Calculated properties

Compound	Symmetry	Theory	Highest polar longitudinal frequency [cm-1]
LaSF	P6_3/mmc	r2SCAN	403
InV2O6	P-1	r2SCAN+U and HSE06	940
half-Heusler TiPtGe	-	r2SCAN	272
RhSnSbO6	P4_2nm	r2SCAN	758
Rb2C6O4Br2·2H2O	P2_1/c	r2SCAN and r2SCAN+rVV10	3645
α-LiGaO2	R-3m	r2SCAN	681
TiWO4	P2/m	r2SCAN+U and PBEsol+U	791
ZnMnSi2O6	C2/c	r2SCAN+U and HSE06	1118